Calculated properties

| formula | system | theory | remark | local s spin magnetization inside the PAW sphere [electrons] | spin-up minus spin-down p occupancy of the atom's PAW sphere [electrons] |
|---|---|---|---|---|---|
| a-InGaZnO4 (cooling rate 270 K/ps) | O atom (neighbours Ga at 1.84 Å (which has 4 O), Ga at 2.10 Å (4 O), In at 2.10 Å (5 O); 2.43 Å from the defect) at an O vacancy (charge +1; the missing O was bonded to 2 In and 1 Ga; nearest metals Ga at 2.0 Å, In at 2.3 Å, In at 2.6 Å, Zn at 2.8 Å and In at 3.1 Å) | HSE06 on r2SCAN geometries | a learned potential made the glass; this form is never the stable one in HSE06 | 0.009 | 0.032 |